DFT results

Calculations on Cs1 K1 Na2 Te2 (P-3m1, no. 164) with r²SCAN yield a volume per atom of 37.7 A^3/atom. Calculations on Al1 La1 S1 Se1 (Pm, no. 6) with PBEsol+D3 yield a volume per atom of 22.0 A^3/atom. With vdW-DF3-opt1, we obtain for Rh1 Sc3 Zn2 (P4/mmm, no. 123) a volume per atom of 17.3 A^3/atom. Calculations on Ir1 Nb3 Ru2 (P4/mmm, no. 123) with HSE06 yield a volume per atom of 15.7 A^3/atom. Calculations on YCoP2 (I-4m2) with PET-OMat-S (machine-learned potential) yield a volume per atom of 16.5 A^3/atom. Calculations on Co2RhNi3Cd6 (Immm) with r²SCAN yield a volume per atom of 15.3 A^3/atom. With PBEsol, we obtain for As1 Ga4 N3 (P3m1, no. 156) (-1.5% biaxial strain in the (10-10) plane) a volume per atom of 13.5 A^3/atom. Calculations on Al1 As2 In3 N1 P1 (Amm2, no. 38) with r²SCAN yield a volume per atom of 22.5 A^3/atom. Calculations on Ag2GaBTe2Se2 (C2) with PBEsol yield a volume per atom of 23.9 A^3/atom. Calculations on Br6 Ge1 Na2 Sn1 (R3, no. 146) with r²SCAN (remark: doubtful: the cell's symmetry or starting geometry may have kept it from a lower structure) yield a volume per atom of 31.1 A^3/atom. Calculations on Cd4 Mg1 Se3 Te2 (R3m, no. 160) with r²SCAN yield a volume per atom of 30.9 A^3/atom. Calculations on Ag2 Cd1 S1 Se3 Si1 (Cm, no. 8) (+1% biaxial strain in the (001) plane) with HSE06 yield a volume per atom of 25.2 A^3/atom. Calculations on S2 Sn1 Sr1 (P2₁/m, no. 11) with PET-OMAD-S (machine-learned potential) yield a volume per atom of 25.5 A^3/atom. With r²SCAN+D3(BJ), we obtain for Br5 I1 K2 Th1 (Cm, no. 8) a volume per atom of 41.4 A^3/atom. With r²SCAN+SOC, we obtain for Nb1 Sc2 Si2 (P4/mbm, no. 127) a volume per atom of 17.9 A^3/atom. Calculations on Na2La2SeS3 (Cm) with r²SCAN yield a volume per atom of 26.3 A^3/atom.